Task: estimate the r2SCAN result for LaMgSn$_2$ (No. 121).
Answer: compression modulus 57 GPa